Computed values

RPBE+D4 run on interstitial H at the coincidence interface of C54 TiSi2(001) with two sheets of graphene, one solute atom per 0.59 nm², matched at 1:4 surface cells, rotated by 0.1°, graphene strained by -2.8% and -3.4%, with a the shortest axis and c the longest (remark: not checked against measurements; an idealized interface, with no sites tried inside the graphene) finished: minimum segregation energy over all sites, referenced to an interstitial site in bulk TiSi₂ (negative = attractive) = -0.59 eV
harmonic transition-state theory on RPBE//rev-vdW-DF2 run on surface reaction CH₃CH* → CH₂CH* + H* on the Si-terminated MnP-type RhSi(011) surface (axes b < a < c) finished: log10 of the rate constant of the forward reaction in s⁻¹ at 200 °C = 3.4, log10 of the rate constant of the forward reaction in s⁻¹ at 300 °C = 5.1, log10 of the rate constant of the forward reaction in s⁻¹ at 400 °C = 6.2, log₁₀(k_−1/s⁻¹), reverse step, per site with θ = 1 for each reacting adsorbate, T = 300 °C = 4.1
CCSD(T)//ωB97X-D3(BJ) run on the gas-phase dissociative electron attachment e⁻ + CHClBr2 → CClBr2⁻ + H (remark: not checked against measurements) finished: thermochemical reaction threshold ΔE(0 K) = 1.68 eV
PBEsol + Boltzmann transport with a constant mean free path run on BaSi2 (space group P6/mmm), r2SCAN structure (remark: the same calculation in r2SCAN missed its lab check; the lattice has imaginary phonons at 295 K in one or more functionals; so anisotropic that a polycrystal's value can lie far from the mean) finished: apparent Hall density at T = 295 K based on the magnitude of the average RH = 10.8 ×10²² cm⁻³, Hall mobility per nm of mean free path at 295 K = 0.472 cm² V⁻¹ s⁻¹
DD-r²SCAN run on 4H-silicon carbide, Coᵢ defect, N↑ − N↓ equivalent to 1 μB at q = 0 and 0 μB at q = -1 (remark: one charge is never the lowest (negative U); from an extrapolated curve; such barriers missed their lab check, and real ones can be far lower) finished: classical hole trapping barrier from configuration-coordinate potential energy curves, defect charge -1 before capture = 2.45 eV
PBE0-D3(BJ)//ωB97X-D3(BJ) run on the gas-phase dissociation Ta(OMe)5 → Ta(OMe)4 + OCH3 (remark: not checked against measurements) finished: bond dissociation energy (BDE) at 0 K = 4.25 eV
PBE0-D3(BJ)/SMD//B3LYP-D4 run on Si-N bond-breaking reaction in wet etching of silicon nitride by aqueous F⁻ (cluster model Si(NH₂)₂F-NHSiH₃), 1 further explicit water, etchant at 1 mol/L, associative path (remark: this method missed its lab check; the change with temperature is unreliable; with so few waters the separated reactants lie too high, so the etchant seems too reactive; ωB97M-V's Si-N barriers are far below those from measured etch rates) finished: log10(k_Eyring/s⁻¹) per bond at 80 °C with 1 mol/L etchant = 0.2
ωB97X-D3(BJ) run on gaseous RhCp(CO)2, name: dicarbonyl(cyclopentadienyl)rhodium finished: E_ZPE = 2.771 eV
optB86b-vdW on r²SCAN geometries run on pentatitanium trisilicide (space group P6₃/mcm), vacancy-mediated migration of Co, on the Ti sublattice, in a pair with one Ti vacancy (remark: not checked against measurements; activation energies built on it missed their lab check) finished: migration energy along [001] = 2.52 eV, upper limit on the migration energy for diffusion in all three dimensions = 3.33 eV, highest saddle-point energy for solute jumps, relative to the most stable solute–vacancy pair = 2.29 eV
ωB97M-V/SMD//B3LYP-D4 with no outer waters run on aqueous conversion of [Cu(C5H7O2)(H2O)4]⁺ (octahedral, doublet, ligand bound by 2 carbonyl O) to [Cu(C5H7O2)(H2O)3]⁺ (square pyramidal, doublet, ligand bound by 2 carbonyl O), balanced by liquid water; ligand, in any protonation state: acetylacetonate (remark: not checked against measurements) finished: standard Gibbs energy change (ΔG°, 25 °C) = -3.0 kJ mol⁻¹
r²SCAN+rVV10 run on hydroxylated α-cristobalite SiO₂(101) (4.9 OH/nm², single silanols), etch step (*O)Si(CH3)3 + HF(g) → *OH + SiF(CH3)3(g) (HF breaking the last Si-O back bond), 1.63 nm² slab model (remark: this method missed its lab check on barriers; a lower path may exist) finished: activation energy from the adsorbed state = 1.45 eV, saddle-point energy relative to the separated-reactant asymptote = 0.72 eV, reverse barrier from the adsorbed products = 1.46 eV
r²SCAN+rVV10 run on Hf₀.₅Zr₀.₅O₂ + 3.12 at.% Mg (cation basis), orthorhombic Pbca, antipolar, with 1.56% of O sites empty to balance the dopant charge, polar-phase (001) in-plane lattice, ε∥ = -2%, this phase in its lowest-energy epitaxial orientation, single quasirandom Zr₁₆Hf₁₅MgO₆₃ supercell finished: effective coordination number (ECN) of Mg = 5.8, average bond length of Mg = 2.129 Å, effective coordination number (ECN) of Hf = 6.7, average bond length of Hf = 2.126 Å, effective coordination number (ECN) of Zr = 6.7, average bond length of Zr = 2.147 Å
ωB97M-V//ωB97X-D3(BJ) run on gas-phase electron-impact dissociative ionization AlH₃(OH₂) + e⁻ → H₂O⁺ + AlH₃ + 2e⁻ (remark: not checked against measurements) finished: thermochemical reaction threshold ΔE(0 K) = 13.23 eV
LAK + Boltzmann transport with a constant mean free path run on La₄B₄Cl₅ (space group C2/m), r2SCAN-optimized geometry with lattice parameters b < c < a (remark: the same calculation in r2SCAN missed its lab check; may not be converged; so anisotropic that a polycrystal's value can lie far from the mean; numerically unsure, as it hardly conducts in one direction) finished: apparent Hall density at T = 295 K based on the magnitude of the average RH = 0.0358 ×10²² cm⁻³
DD-r²SCAN run on β-silicon nitride (space group P6₃/m), Se_{N} defect, 3-fold Si-coordinated N site, mean distance 1.73 Å, total magnetic moment 0 μB for q = +1 and 1 μB for q = 0, metastable configuration for q = +1 (remark: one charge is never the lowest (negative U); one vibration describes it poorly; such barriers missed their lab check, and real ones can be far lower) finished: classical hole trapping barrier from configuration-coordinate potential energy curves, defect charge 0 before capture = 1.07 eV
hybrid DFT (HSE06) run on silicon, Pt_{Si}–Sn_{Si}, N↑ − N↓ equivalent to 1 μB at q = +1 and 0 μB at q = 0 (remark: the spin is unsure; such barriers missed their lab check, and real ones can be far lower) finished: Marcus barrier for electron capture in charge state +1 = 0.68 eV, nonradiative hole capture barrier in the Marcus approximation, charge state 0 before capture = 0.06 eV
r²SCAN+rVV10 run on tetragonal HfO₂ (P42/nmc), lattice-matched to the polar phase's (101) plane under -1% biaxial strain, in its own preferred orientation by energy (remark: not checked against measurements) finished: shortest lattice parameter of the pseudocubic cell = 4.968 Å, intermediate-length cell edge in the pseudocubic setting = 5.063 Å, longest pseudocubic axis = 5.186 Å
PBE0-D3(BJ) run on gas-phase reaction Bi(OMe)3 + H2O → Bi(OH)(OMe)2 + MeOH finished: magnitude of the imaginary frequency at the transition state = 520 cm^-1, dTS(O-H), breaking bond = 1.313 Å, dTS(Bi-O), breaking bond = 2.295 Å, RTS(O-H) for bond formation = 1.118 Å, RTS(Bi-O) for bond formation = 2.303 Å
r²SCAN+rVV10 run on otherwise bare Si(001)-2×1 with one Sb atom in the nearest like top site that isn't bonded to the site, reaction H* + H* → H2(g) (recombinative desorption) at the two atoms of one dimer (Si-H and Si-H), lateral cell area of 2.36 nm² (remark: this method missed its lab check on barriers) finished: forward activation energy = 2.59 eV, reverse barrier from the adsorbed products = 0.49 eV
r²SCAN with HSE06 band edges + a polaron self-interaction correction run on gallium arsenide, Na_{Ga} defect (remark: spin-orbit coupling matters here, and is left out; may be too deep) finished: (2−/1−) CTL above the VBM = 0.77 eV, (2−/1−) CTL below the CBM = 0.59 eV
hybrid DFT (HSE06) run on 1T-hafnium disulfide (space group P3̄m1), Cl_{S} defect (remark: a less sure level; may be too deep; this method missed its lab check) finished: (0/1+) CTL above the VBM = 1.71 eV, (0/1+) CTL below the CBM = 0.12 eV
LDA on PBEsol geometries run on zirconium nitride (space group Fm3̄m), silicon atoms randomly occupying zirconium lattice sites, concentration 6% on the zirconium sublattice, 2.9 per 100 sites overall finished: electronic density of states at the Fermi energy, N(EF) = 0.32 states/(eV atom)
CCSD(T)//ωB97X-D3(BJ) run on dissociative electron ionisation of an isolated TeO₂F₂ molecule giving neutral TeO₂F, F⁺ and 2 outgoing electrons (remark: not checked against measurements) finished: thermochemical reaction threshold ΔE(0 K) = 21.03 eV
r²SCAN with semicore states run on melt-quenched amorphous InGaZnO₄ (quench rate 270 K/ps), O atom (bonded to 3 In and 1 Zn at 2.07 to 2.17 Å), no defects, quench #5 (remark: such values missed their lab check; a learned potential made the glass) finished: ¹⁷O quadrupolar coupling constant C_Q = 1.60 MHz
PBE0-D3(BJ) run on gas-phase reaction TaCl4(OAc) → TaCl4 + OAc finished: min. d(Ta-O) to the dissociating ligand, reactant structure = 2.137 Å, longest Ta-O bond length to the leaving ligand in the reactant = 2.141 Å, total Wiberg-Mayer bond index to the leaving ligand = 0.90, q_Bader(LG), reactant (LG = leaving group) = -0.61 e, non-ZPE-corrected dissociation energy to fragments in their unrelaxed geometries = 487 kJ mol⁻¹
PBE0-D3(BJ)//ωB97X-D3(BJ) run on the gas-phase dissociation LaCl3(C2H4) → LaCl2(C2H4) + Cl (remark: not checked against measurements) finished: bond dissociation energy (BDE) at 0 K = 4.59 eV
HSE06 (partly with r²SCAN force constants) + T-matrix and Boltzmann transport run on alpha-Al2O3 (space group R-3c), interstitial Fe, charge +2, no free-carrier scattering, 1e20 defects/cm³, 300 K, relaxation-time approximation (remark: the same calculation in r2SCAN missed its lab check on dopants that give free carriers; the defect's scattering is probably a little low) finished: frequency at which the cumulative κL reaches 50% of its total = 4.0 THz, phonon MFP Λ at κ_cum/κL = 50% = 62 nm
rev-vdW-DF2 run on cyclo[CH2CHCHCHCHCH] adsorbed on Co(0001) finished: shortest C–Co bond length between adsorbate and surface = 2.00 Å, longest C-C bond length in the adsorbate = 1.51 Å
binary-encounter-Bethe (BEB) theory on Hartree-Fock orbitals with an ωB97M-V threshold run on gaseous SiFI3, name: fluorotriiodosilane (remark: not checked against measurements) finished: total electron-impact ionization cross section at the peak = 17.9 Å², electron energy at the ionization cross section maximum = 60 eV
r²SCAN+rVV10 run on adsorbed titanium cluster of 3 atoms on single-layer WS₂ (remark: this method missed its lab check; reactions weren't searched for, so a lower one may exist) finished: ΔE (surface-bond-breaking vs lowest-energy intact configuration) = -2.56 eV
PBEsol on rescaled r²SCAN geometries (VASP) run on ruthenium (space group Fm3̄m), yttrium replacing ruthenium at the intrinsic stacking fault on the (111) plane (remark: not checked against measurements) finished: segregation energy at the site closest to the fault plane (negative = bound) = 0.800 eV, segregation energy at the lowest-energy site near the fault (negative = bound) = -0.119 eV
r²SCAN-D4/SMD//B3LYP-D4 run on acid attack by aqueous H₃O⁺ on the silicon nitride model cluster Si(NH₂)F₂-NHSiH₃ with hydrolysis of its Si–N bond, explicit solvation by 3 further H2O, 1 mol dm⁻³ etchant, by an associative mechanism (remark: this method missed its lab check; in ωB97M-V/SMD it lies below a neighboring minimum, so is no barrier from that side) finished: relative free energy of the second transition structure (H transfer) at 25 °C, with the sum of the isolated reactants set to zero = -20.4 kJ mol⁻¹